Simulation summary

the gas-phase ion-pair formation e⁻ + SiH(NMe2) → Si(NMe2)⁺ + H⁻ + e⁻ was studied in B2GP-PLYP-D3(BJ)//ωB97X-D3(BJ) (remark: not checked against measurements), where its thermochemical threshold energy at 0 K equals 8.96 eV.
the gas-phase ion-pair formation e⁻ + HNMe2 → CH2NHMe⁺ + H⁻ + e⁻ (parent molecule: dimethylamine) was studied in PBE0-D3(BJ)//ωB97X-D3(BJ) (remark: not checked against measurements), where its thermochemical threshold energy at 0 K equals 9.08 eV.
the gas-phase dissociative electron attachment e⁻ + AlH2(NEt2) → AlH2 + NEt2⁻ was studied in ωB97M-V//ωB97X-D3(BJ) (remark: not checked against measurements), where its thermochemical threshold energy at 0 K equals 3.39 eV.
Within r2SCAN-D4//ωB97X-D3(BJ), the gas-phase dissociative electron attachment e⁻ + TaCl4(NHMe) → TaCl3(NHMe) + Cl⁻ (remark: not checked against measurements) is found to have a thermochemical threshold energy at 0 K of 0.41 eV.
Within CCSD(T)//ωB97X-D3(BJ), the gas-phase dissociative ionization e⁻ + SiH3Me → SiH3⁺ + CH3 + 2 e⁻ (remark: not checked against measurements) is found to have a thermochemical threshold energy at 0 K of 11.82 eV.
the gas-phase dissociative electron attachment e⁻ + GaCl2(NEt2) → GaCl2 + NEt2⁻ was studied in B2GP-PLYP-D3(BJ)//ωB97X-D3(BJ) (remark: not checked against measurements), where its thermochemical threshold energy at 0 K equals 2.58 eV.
Within ωB97M-V//ωB97X-D3(BJ), the gas-phase dissociative ionization e⁻ + CHF2CHF → C2HF3⁺ + H + 2 e⁻ (parent molecule: 1,2,2-trifluoroethyl radical) (remark: not checked against measurements) is found to have a thermochemical threshold energy at 0 K of 11.64 eV.
Within B2GP-PLYP-D3(BJ)//ωB97X-D3(BJ), F⁺ fragment ion production via e⁻ + CHF₂CF₂CHF₂ → CHF₂CFCHF₂ + F⁺ + 2e⁻ in the gas phase (parent molecule: 1,1,2,2,3,3-hexafluoropropane) (remark: this method's mean absolute error is over its lab check's limit) is found to have a thermochemical threshold energy at 0 K of 22.29 eV.
Within CCSD(T)//ωB97X-D3(BJ), e + C₂H₂ → H + C₂H+ + 2e (dissociative ionization, gas phase) (parent molecule: acetylene) is found to have a thermochemical threshold energy at 0 K of 17.27 eV.
Within CCSD(T)//ωB97X-D3(BJ), the gas-phase ion-pair formation e⁻ + SiH(NMe2)2 → SiH(NMe2)⁺ + NMe2⁻ + e⁻ (remark: not checked against measurements) is found to have a thermochemical threshold energy at 0 K of 9.75 eV.
Within r2SCAN-D4//ωB97X-D3(BJ), the gas-phase dissociative electron attachment e⁻ + Si(iPr)4 → Si(iPr)3 + iPr⁻ (remark: not checked against measurements) is found to have a thermochemical threshold energy at 0 K of 3.49 eV.
the gas-phase ion-pair formation e⁻ + RhCp2 → RhCp⁺ + Cp⁻ + e⁻ was studied in B2GP-PLYP-D3(BJ)//ωB97X-D3(BJ) (remark: not checked against measurements), where its thermochemical threshold energy at 0 K equals 8.72 eV.
Within r2SCAN-D4//ωB97X-D3(BJ), CFBr⁻ formation by electron attachment to gas-phase CHFBr with loss of a neutral hydrogen atom (remark: not checked against measurements) is found to have a thermochemical threshold energy at 0 K of 1.90 eV.
Within PBE0-D3(BJ)//ωB97X-D3(BJ), the gas-phase dissociative ionization e⁻ + IrOBr → IrO + Br⁺ + 2 e⁻ (remark: not checked against measurements; a ground state's spin is unsure) is found to have a thermochemical threshold energy at 0 K of 15.18 eV.
Within B2GP-PLYP-D3(BJ)//ωB97X-D3(BJ), the gas-phase dissociative electron attachment e⁻ + WF3Cl3 → WF2Cl3 + F⁻ (remark: not checked against measurements) is found to have a thermochemical threshold energy at 0 K of 0.81 eV.
Within B2GP-PLYP-D3(BJ)//ωB97X-D3(BJ), the gas-phase ion-pair formation e⁻ + HfCl3(OSiMe3) → HfCl2(OSiMe3)⁺ (rearranged) + Cl⁻ + e⁻ (remark: not checked against measurements) is found to have a thermochemical threshold energy at 0 K of 8.28 eV.